DFT results

bare monoclinic-phase HfO2 (001) substrate, surface O atom (bonded to 2 Hf, and to Hf of the adsorbate; 0.2 Å above the adsorbate-free surface's top heavy atom) beside intact adsorbed HfCl4, adsorbate coverage of 0.95 per nm²; PBEsol ΔSCF on r²SCAN+rVV10 geometries (remark: its lab check passed, but had no case like this; the surface is metastable, as it has a lower form; partly dissociated, with a bond stretched by over 18%; a bond of the surface opens); O 1s core ionization energy (relative to the vacuum level of the surface with no adsorbate, calibrated using one experimental peak): 536.26 eV; XPS chemical shift of O 1s from the substrate component: 0.08 eV